DFT results

Crystal; Symmetry; Method; Result
Cs2CrCl4; I4/mmm; HSE06; calculated smallest direct band-gap energy E_g,dir 2.19 eV
monoclinic Mn1 Se4 V2; C2/m; r²SCAN; maximum local spin magnetic moment μ_spin within a sphere 4.28 μ_B
rhombohedral Nb3 O24 P6 Ru1; R3; r²SCAN; "slope of E_g versus pressure 10.4 meV/GPa; calculated hydrostatic deformation potential of the gap (dE_g/dlnV) -0.64 eV; calculated direct band gap deformation potential ∂E_g,dir/∂ln V -0.66 eV; bulk modulus 60.9 GPa"
tetragonal Cr1 K4 O5; I4; HSE06; calculated bandgap energy 2.71 eV